DFT results

- Dy2(SO3)2(SO4)·2H2O [C2/c]: r2SCAN meta-GGA electron density of states mass 5.3 m_e, effective density of conduction states at 300 K 3.1e+20 per cm³, distance to the next conduction band 0.00 eV, hole mass 6.3 m_e, hole density of states mass 6.5 m_e, effective density of valence states at 300 K 4.1e+20 per cm³
- Sr2B5O9(OH) [P2_1/c, monoclinic]: r2SCAN meta-GGA electron density of states mass 0.71 m_e, effective density of conduction states at 300 K 1.5e+19 per cm³, distance to the next conduction band 0.30 eV, hole mass 12 m_e, hole density of states mass 11 m_e, effective density of valence states at 300 K 8.7e+20 per cm³
- K3Na3CoF8 [R-3m, rhombohedral]: r2SCAN+U electron density of states mass 13 m_e, effective density of conduction states at 300 K 1.2e+21 per cm³, distance to the next conduction band of its spin 0.38 eV, distance to the conduction bottom of the other spin 0.27 eV, hole density of states mass 27 m_e, effective density of valence states at 300 K 3.6e+21 per cm³
- CsBaNpO4 [I4mm, tetragonal]: r2SCAN meta-GGA electron density of states mass 4.0 m_e, effective density of conduction states at 300 K 2e+20 per cm³, distance to the next conduction band of its spin 0.08 eV, distance to the conduction bottom of the other spin 0.40 eV, hole mass 3.1 m_e, hole density of states mass 2.9 m_e
- CsSbCl6 [C2/c]: r2SCAN+rVV10 electron density of states mass 2.0 m_e, effective density of conduction states at 300 K 7.3e+19 per cm³, distance to the next conduction band 0.00 eV, hole mass 6.8 m_e, hole density of states mass 7.2 m_e, effective density of valence states at 300 K 4.9e+20 per cm³
- Cs2B2S7 [C2/c, monoclinic]: r2SCAN+rVV10 electron density of states mass 3.4 m_e, effective density of conduction states at 300 K 1.6e+20 per cm³, distance to the next conduction band 0.02 eV, hole mass 7.3 m_e, hole density of states mass 7.6 m_e, effective density of valence states at 300 K 5.2e+20 per cm³
- Ba2CeSbO6 [C2/m, monoclinic]: r2SCAN+U electron density of states mass 1.5 m_e, effective density of conduction states at 300 K 4.4e+19 per cm³, distance to the next conduction band of its spin 0.44 eV, distance to the conduction bottom of the other spin 0.03 eV, hole density of states mass 37 m_e, effective density of valence states at 300 K 5.5e+21 per cm³
- FeSeO4·H2O [C2/c]: r2SCAN+U electron density of states mass 0.55 m_e, effective density of conduction states at 300 K 1e+19 per cm³, distance to the next conduction band of its spin 1.03 eV, hole density of states mass 35 m_e, effective density of valence states at 300 K 5.2e+21 per cm³, distance to the next valence band of its spin 0.00 eV
- LiTlZnSe2 [C2/m, monoclinic]: r2SCAN meta-GGA electron density of states mass 0.55 m_e, effective density of conduction states at 300 K 1e+19 per cm³, distance to the next conduction band 0.26 eV, hole mass 0.70 m_e, hole density of states mass 1.0 m_e, effective density of valence states at 300 K 2.5e+19 per cm³
- Ba2CrF6 [P2_1/c, monoclinic]: r2SCAN+U electron density of states mass 24 m_e, effective density of conduction states at 300 K 2.9e+21 per cm³, distance to the next conduction band of its spin 0.00 eV, hole density of states mass 31 m_e, effective density of valence states at 300 K 4.3e+21 per cm³, distance to the next valence band of its spin 0.00 eV
- KGeVTe3 [P2_1/m, monoclinic]: r2SCAN+rVV10 electron density of states mass 6.0 m_e, effective density of conduction states at 300 K 3.7e+20 per cm³, distance to the next conduction band of its spin 0.00 eV, distance to the conduction bottom of the other spin 0.85 eV, hole mass 0.82 m_e, hole density of states mass 1.4 m_e
- C15H18Cl2O3 [P-1]: r2SCAN+rVV10 electron density of states mass 4.6 m_e, effective density of conduction states at 300 K 2.5e+20 per cm³, distance to the next conduction band 0.02 eV, hole mass 13 m_e, hole density of states mass 10 m_e, effective density of valence states at 300 K 8.1e+20 per cm³
- CsHg2UI6 [R-3, rhombohedral]: r2SCAN+U electron density of states mass 23 m_e, effective density of conduction states at 300 K 2.9e+21 per cm³, distance to the next conduction band of its spin 0.00 eV, hole mass 3.5 m_e, hole density of states mass 3.2 m_e, effective density of valence states at 300 K 1.5e+20 per cm³
- RbZnI3 [Cmc2_1, orthorhombic]: r2SCAN+rVV10 electron density of states mass 0.60 m_e, effective density of conduction states at 300 K 1.2e+19 per cm³, distance to the next conduction band 0.00 eV, hole mass 1.8 m_e, hole density of states mass 2.6 m_e, effective density of valence states at 300 K 1e+20 per cm³
- Rb3AgMn2Br8 [P-3m1, trigonal]: r2SCAN+U+rVV10 electron density of states mass 0.46 m_e, effective density of conduction states at 300 K 7.9e+18 per cm³, distance to the next conduction band of its spin 0.63 eV, hole mass 1.9 m_e, hole density of states mass 3.5 m_e, effective density of valence states at 300 K 1.7e+20 per cm³
- Li3MnAl2O6 [P-1, triclinic]: r2SCAN+U electron density of states mass 5.0 m_e, effective density of conduction states at 300 K 2.8e+20 per cm³, distance to the next conduction band of its spin 0.02 eV, distance to the conduction bottom of the other spin 1.97 eV, hole mass 7.1 m_e, hole density of states mass 6.6 m_e